First-principles data

When antifluorite dilithium telluride (-1.5% uniaxial strain along [001]) is calculated with DFT (PBEsol), the strain-induced change in total energy is 0.613 meV atom⁻¹ and the longitudinal stress in uniaxial tension (+) or compression (−) is -0.579 GPa.
When calcite-type cadmium(II) carbonate (-2.4% biaxial strain in the (10-10) plane) is calculated with PBE+D3, the strain-induced change in total energy is 5.448 meV atom⁻¹ and the mean in-plane stress (negative in compression) is -3.089 GPa.
When Cs2HgS2 (space group Pbam) (+2.4% biaxial strain in the (010) plane) is calculated with MACE-MPA-0 (machine-learned potential), the strain-induced change in total energy is 2.838 meV atom⁻¹ and the mean in-plane stress (negative in compression) is 0.465 GPa.
When SnSiGe2 (space group R3m) (-2% biaxial strain in the (0001) plane) is calculated with GFN1-xTB (tight binding), the strain-induced change in total energy is 8.178 meV atom⁻¹ and the mean in-plane stress (negative in compression) is -2.470 GPa.
When dilithium oxide (space group Fm-3m) (+3.6% biaxial strain in the (110) plane, other dimensions held) is calculated with rigid-ion Morse (force field), the strain-induced change in total energy is 17.12 meV atom⁻¹ and the mean in-plane stress (negative in compression) is 8.369 GPa.
When Cs2NaAlCl6 (space group Fm-3m) (-3% biaxial strain in the (001) plane, other dimensions held) is calculated with SevenNet-l3i5 (machine-learned potential), the strain-induced change in total energy is 8.477 meV atom⁻¹ and the mean in-plane stress (negative in compression) is -1.735 GPa.
We ran PET-OMat-S (machine-learned potential) on SrZrZn4Sb4 (space group P2/m) (+3% biaxial strain in the (001) plane) and found that its strain-induced change in total energy is 5.673 meV atom⁻¹ and its mean in-plane stress (negative in compression) is 1.307 GPa.
When WMoS3Se (space group P3m1) (-2% biaxial strain in the (0001) plane) is calculated with MACE-MPA-0+D3(BJ) (machine-learned potential), the strain-induced change in total energy is 14.41 meV atom⁻¹ and the mean in-plane stress (negative in compression) is -6.540 GPa.
We ran PET-OMat-S (machine-learned potential) on a sheet of SnCuO2 (-1.6% uniaxial strain along a shortest lattice vector) and found that its strain-induced change in total energy is 1.364 meV atom⁻¹ and its in-plane uniaxial stress (+ tensile, − compressive) is -0.765 N/m.
When BaTiTe2H2 (space group Pmm2) (+2.25% biaxial strain in the (100) plane) is calculated with DFT (PBE), the strain-induced change in total energy is 7.857 meV atom⁻¹ and the mean in-plane stress (negative in compression) is 2.697 GPa.
We ran PBE+D3(BJ) on Ru2Cl3Br3 (space group Pm) (+1% biaxial strain in the (001) plane, other dimensions held) and found that its strain-induced change in total energy is 1.144 meV atom⁻¹ and its mean in-plane stress (negative in compression) is 0.595 GPa.
We ran MACE-MPA-0 (machine-learned potential) on Ba2ZrPbO6 (space group I4/m) (+0.8% biaxial strain in the (001) plane) and found that its strain-induced change in total energy is 1.387 meV atom⁻¹ and its mean in-plane stress (negative in compression) is 1.736 GPa.
When Ag7Cd (space group Cmmm) (+1% biaxial strain in the (010) plane) is calculated with PET-OMat-S (machine-learned potential), the strain-induced change in total energy is 0.606 meV atom⁻¹ and the mean in-plane stress (negative in compression) is 0.535 GPa.
When YInGa2O6 (space group Cm) (-2.4% uniaxial strain along [100]) is calculated with DFT (PBE), the strain-induced change in total energy is 2.808 meV atom⁻¹ and the longitudinal stress in uniaxial tension (+) or compression (−) is -2.729 GPa.
When PdNi (space group R-3m) (+1.5% biaxial strain in the (0001) plane, other dimensions held) is calculated with SevenNet-0 (machine-learned potential), the strain-induced change in total energy is 6.115 meV atom⁻¹ and the mean in-plane stress (negative in compression) is 4.663 GPa.
When GaAlB3N5 (space group R3m) (-0.75% biaxial strain in the (11-20) plane) is calculated with PET-OMat-S (machine-learned potential), the strain-induced change in total energy is 1.888 meV atom⁻¹ and the mean in-plane stress (negative in compression) is -4.878 GPa.
We ran DFT (PBE) on TaW3GeSi7 (space group Cm) (+1.5% uniaxial strain along [010]) and found that its strain-induced change in total energy is 2.470 meV atom⁻¹ and its longitudinal stress in uniaxial tension (+) or compression (−) is 3.787 GPa.
When a sheet of PbO (+3% uniaxial strain in its plane, at right angles to a shortest lattice vector) is calculated with DFT (PBEsol), the strain-induced change in total energy is -0.206 meV atom⁻¹ and the in-plane uniaxial stress (+ tensile, − compressive) is -0.052 N/m.
When 4H-carborundum (space group P6_3mc) (-1.5% biaxial strain in the (0001) plane) is calculated with DFT-LDA, the strain-induced change in total energy is 9.463 meV atom⁻¹ and the mean in-plane stress (negative in compression) is -9.875 GPa.
We ran DFT (PBEsol) on ditantalum pentoxide (space group Pmmn) (+1.5% biaxial strain in the (100) plane) and found that its strain-induced change in total energy is 6.865 meV atom⁻¹ and its mean in-plane stress (negative in compression) is 5.310 GPa.
When theta-tantalum(III) nitride (space group P-6m2) (-3% biaxial strain in the (0001) plane) is calculated with PET-MAD-S 1.6 (machine-learned potential), the strain-induced change in total energy is 44.13 meV atom⁻¹ and the mean in-plane stress (negative in compression) is -23.54 GPa.
When Ga5AlN6 (space group P31m) (+1.5% biaxial strain in the (0001) plane) is calculated with r2SCAN meta-GGA, the strain-induced change in total energy is 6.964 meV atom⁻¹ and the mean in-plane stress (negative in compression) is 6.476 GPa.
We ran SevenNet-0 (machine-learned potential) on Al2O3 (space group R-3) (-1.5% biaxial strain in the (0001) plane) and found that its strain-induced change in total energy is 6.994 meV atom⁻¹ and its mean in-plane stress (negative in compression) is -8.338 GPa.
We ran MACE-MPA-0 (machine-learned potential) on In2GaAs2Sb (space group Imm2) (+1.5% biaxial strain in the (001) plane, other dimensions held) and found that its strain-induced change in total energy is 4.204 meV atom⁻¹ and its mean in-plane stress (negative in compression) is 1.462 GPa.
We ran PBEsol+D3(BJ) on Ga2TeSe (space group P-6m2) (-1.6% uniaxial strain along [1-100]) and found that its strain-induced change in total energy is 1.752 meV atom⁻¹ and its longitudinal stress in uniaxial tension (+) or compression (−) is -1.291 GPa.
We ran PW91 on Hg2STe (space group P3m1) (+1% uniaxial strain along [0001]) and found that its strain-induced change in total energy is 0.494 meV atom⁻¹ and its longitudinal stress in uniaxial tension (+) or compression (−) is 0.551 GPa.
We ran SevenNet-0 (machine-learned potential) on Mn3CuZn4 (space group Im-3m) (-3% biaxial strain in the (111) plane, other dimensions held) and found that its strain-induced change in total energy is 15.23 meV atom⁻¹ and its mean in-plane stress (negative in compression) is -5.961 GPa.
We ran PET-MAD-S 1.6 (machine-learned potential) on rhombohedral Sb (space group R-3m) (+2.25% biaxial strain in the (11-20) plane, other dimensions held) and found that its strain-induced change in total energy is 7.306 meV atom⁻¹ and its mean in-plane stress (negative in compression) is 1.603 GPa.
When GeSi3O8 (space group Immm) (+6.75% shear strain between [010] and [100]) is calculated with DFT (PBEsol), the strain-induced change in total energy is 26.47 meV atom⁻¹ and the shear stress τ is 15.25 GPa.
We ran SevenNet-0 (machine-learned potential) on cubic strontium titanium trioxide (+1.2% uniaxial strain along [111]) and found that its strain-induced change in total energy is 1.330 meV atom⁻¹ and its longitudinal stress in uniaxial tension (+) or compression (−) is 2.894 GPa.
When zinc orthosilicate phase II (-3% biaxial strain in the (001) plane) is calculated with DFT (PBE), the strain-induced change in total energy is 8.910 meV atom⁻¹ and the mean in-plane stress (negative in compression) is -3.678 GPa.
We ran PET-OMat-S (machine-learned potential) on HfNbN2 (space group C2/m) (+2.4% uniaxial strain along [100], other dimensions held) and found that its strain-induced change in total energy is 9.367 meV atom⁻¹ and its longitudinal stress in uniaxial tension (+) or compression (−) is 10.61 GPa.